Simulation summary

According to r²SCAN, Sc4Mo2Al3C3 (C2/c, No. 15) has an occupation n_2p per C atom of 3.3 and a normalized first moment of the occupied C 2p projected density of states about EF of -3.40 eV.
According to r2SCAN+rVV10, CsAgThTe3 (Cmcm) has an occupation n_5p per Cs atom of 6.0, a centre of gravity of the occupied Cs 5p states with respect to the top of the valence band of -8.34 eV, an occupation n_4d per Ag atom of 9.9, a centre of gravity of the occupied Ag 4d states with respect to the top of the valence band of -3.91 eV, an occupation n_6d per Th atom of 2.4 and an occupation n_5f per Th atom of 0.6.
According to r²SCAN, Ca8Au2Ga (Cm, No. 8) has an occupation n_5d per Au atom of 9.8, a normalized first moment of the occupied Au 5d projected density of states about EF of -4.91 eV, an occupation n_4s per Ga atom of 1.7, a normalized first moment of the occupied Ga 4s projected density of states about EF of -5.62 eV, an occupation n_4p per Ga atom of 3.7 and a normalized first moment of the occupied Ga 4p projected density of states about EF of -1.12 eV.
At the r²SCAN level, B32 LiIn shows an occupation n_5s per In atom of 1.1, a normalized first moment of the occupied In 5s projected density of states about EF of -6.75 eV, an occupation n_5p per In atom of 2.6 and a normalized first moment of the occupied In 5p projected density of states about EF of -3.40 eV.